Computed values

Crystal	Space group	Functional	Result
Co2YBaO5	P1, no. 1	r²SCAN+U	nearest neighbours (Co–O) 1.78 Å; nearest neighbours (Y–O) 2.38 Å; nearest neighbours (Ba–O) 2.69 Å
Rb4CeO4	P-1	DFT (r2SCAN)	nearest neighbours (Ce–O) 2.11 Å; nearest neighbours (Rb–O) 2.81 Å
ordered Zr0.5Ti2.5Nb	Fmm2, no. 42	DFT (r2SCAN)	nearest neighbours (Ti–Nb) 2.81 Å; nearest neighbours (Ti–Ti) 2.84 Å; nearest neighbours (Zr–Ti) 2.84 Å
Mg4ScSr	F-43m, no. 216	DFT (r2SCAN)	nearest neighbours (Mg–Mg) 3.03 Å; nearest neighbours (Sc–Mg) 3.58 Å; nearest neighbours (Sr–Mg) 3.59 Å
Rb3AsO3	P213	DFT (r2SCAN)	nearest neighbours (As–O) 1.77 Å; nearest neighbours (Rb–O) 2.78 Å
NbAgK2O4	I-4, no. 82	DFT (r2SCAN)	nearest neighbours (Nb–O) 1.86 Å; nearest neighbours (Ag–O) 2.32 Å; nearest neighbours (K–O) 2.59 Å
AuTi4C2	Cmcm, no. 63	DFT (r2SCAN)	nearest neighbours (Ti–C) 2.11 Å; nearest neighbours (Ti–Au) 2.60 Å
Pd2Y3Si4	C2/m, no. 12	DFT (r2SCAN)	nearest neighbours (Si–Si) 2.35 Å; nearest neighbours (Pd–Si) 2.36 Å; nearest neighbours (Y–Si) 3.08 Å; nearest neighbours (Y–Pd) 3.10 Å
Mg3Tl2Cl8	C2/m, no. 12	r²SCAN+rVV10	nearest neighbours (Mg–Cl) 2.47 Å; nearest neighbours (Tl–Cl) 3.07 Å
PtCuLa2O6	P2_1/c, no. 14	r²SCAN+U	nearest neighbours (Cu–O) 1.95 Å; nearest neighbours (Pt–O) 2.03 Å; nearest neighbours (La–O) 2.42 Å
Rh9CrTi2	P4/mmm, no. 123	DFT (r2SCAN)	nearest neighbours (Cr–Rh) 2.67 Å; nearest neighbours (Rh–Rh) 2.67 Å; nearest neighbours (Ti–Rh) 2.69 Å
Mg3Ag7Ga2	I4/mmm	DFT (r2SCAN)	nearest neighbours (Ag–Ga) 2.84 Å; nearest neighbours (Mg–Ag) 2.85 Å; nearest neighbours (Ag–Ag) 2.91 Å
Ga2Ni4Mg3	C2/m, no. 12	DFT (r2SCAN)	nearest neighbours (Ni–Ga) 2.34 Å; nearest neighbours (Mg–Ni) 2.61 Å
Cr2CAs	R-3m, no. 166	DFT (r2SCAN)	nearest neighbours (Cr–C) 2.06 Å; nearest neighbours (Cr–As) 2.59 Å
Ga2PdRh	P4/mmm, no. 123	DFT (r2SCAN)	nearest neighbours (Rh–Ga) 2.61 Å; nearest neighbours (Pd–Ga) 2.69 Å
Yb8Cl17	C2/c, no. 15	DFT (r2SCAN)	nearest neighbours (Yb–Cl) 2.70 Å
LiBa2AgP2	P-6m2	r²SCAN+rVV10	nearest neighbours (Ag–P) 2.59 Å; nearest neighbours (Li–P) 2.59 Å; nearest neighbours (Li–Ba) 3.39 Å
CuAgSrSe2	C2/m, no. 12	DFT (r2SCAN)	nearest neighbours (Cu–Se) 2.39 Å; nearest neighbours (Ag–Se) 2.65 Å; nearest neighbours (Sr–Se) 2.99 Å
BiInRbH	R3m, no. 160	r²SCAN+rVV10	nearest neighbours (In–H) 1.83 Å; nearest neighbours (Rb–H) 2.90 Å; nearest neighbours (In–Bi) 2.92 Å
ScZrCuZn	F-43m	DFT (r2SCAN)	nearest neighbours (Sc–Cu) 2.85 Å; nearest neighbours (Sc–Zn) 2.85 Å; nearest neighbours (Zr–Cu) 2.85 Å
ScNiPdAl	F-43m	DFT (r2SCAN)	nearest neighbours (Ni–Al) 2.68 Å; nearest neighbours (Sc–Ni) 2.68 Å; nearest neighbours (Sc–Pd) 2.68 Å
Y3IrPtAgIn3	P-6	DFT (r2SCAN)	nearest neighbours (Ag–In) 2.81 Å; nearest neighbours (Ir–In) 2.87 Å; nearest neighbours (Pt–In) 2.87 Å; nearest neighbours (Y–Ir) 2.97 Å
PuMgF6	C2/m, no. 12	r²SCAN+U	nearest neighbours (Mg–F) 1.98 Å; nearest neighbours (Pu–F) 2.16 Å
Ir2RhSc3	P-3m1, no. 164	DFT (r2SCAN)	nearest neighbours (Sc–Ir) 2.77 Å; nearest neighbours (Sc–Rh) 2.78 Å